Calculated properties

At the transition-state theory on ωB97M-V//PBE0-D3(BJ) with Lindemann falloff level, the gas-phase reaction Ni(Me-amd)2 → Ni(Me-amd)(CH3) + CH3NCNCH3 (Me-amd: N,N'-dimethylacetamidinate) (remark: this method missed its lab check on main-group rates; the saddle lies below the separated products; unsure, as CCSD(T) disagrees; a ground state's spin is unsure; a bond opens before this saddle, over an unknown barrier; the products need a change of spin) shows a log10(k_max / s⁻¹) at 300 °C in 100 Pa N2, with k_max an upper bound on the rate constant of -7.0.

At the a collision-limit estimate on ωB97M(2)//PBE0-D3(BJ) with Lindemann falloff level, the gas-phase reaction Al(CH3CH(CH3)O)(CH3)2 → Al(CH3CHO)(CH3)2 + CH3 (remark: not checked against measurements) shows a log10(k_max / s⁻¹) at 300 °C in 100 Pa N2, with k_max an upper bound on the rate constant of -13.4.

According to a collision-limit estimate on ωB97M-V//PBE0-D3(BJ) with Lindemann falloff, the gas-phase reaction Al(CH2CHCH2)(C2H5)2 → Al(CH2CHCH2)(C2H5) + C2H5 (remark: not checked against measurements) has a log10(k_max / s⁻¹) at 300 °C in 100 Pa N2, with k_max an upper bound on the rate constant of -9.3.

According to a collision-limit estimate on ωB97M(2)//PBE0-D3(BJ) with Lindemann falloff, the gas-phase reaction MoH2(EtCp)2 → MoH(EtCp)2 + H (remark: not checked against measurements) has a log10(k_max / s⁻¹) at 300 °C in 100 Pa N2, with k_max an upper bound on the rate constant of -9.7.

At the a collision-limit estimate on ωB97M(2)//PBE0-D3(BJ) with Lindemann falloff level, the gas-phase reaction SiBr3CH3 → SiBr3 + CH3 (remark: not checked against measurements) shows a log10(k_max / s⁻¹) at 300 °C in 100 Pa N2, with k_max an upper bound on the rate constant of -16.4.

According to transition-state theory on ωB97M-V//PBE0-D3(BJ) with Lindemann falloff, the gas-phase reaction Sc(N(CH3)2)3 → Sc(CH3NCH2)(N(CH3)2) + HN(CH3)2 (remark: this method missed its lab check on main-group rates; the saddle lies below the separated products) has a log10(k_max / s⁻¹) at 300 °C in 100 Pa N2, with k_max an upper bound on the rate constant of -3.2.

At the a collision-limit estimate on r²SCAN-D4//PBE0-D3(BJ) with Lindemann falloff level, the gas-phase reaction Al(EtCp)Cl2 → AlCl2 + EtCp (remark: not checked against measurements) shows a log10(k_max / s⁻¹) at 300 °C in 100 Pa N2, with k_max an upper bound on the rate constant of -8.7.

At the a collision-limit estimate on ωB97M(2)//PBE0-D3(BJ) with Lindemann falloff level, the gas-phase reaction RuOF3 → RuF3 + O (remark: not checked against measurements) shows a log10(k_max / s⁻¹) at 300 °C in 100 Pa N2, with k_max an upper bound on the rate constant of -22.2.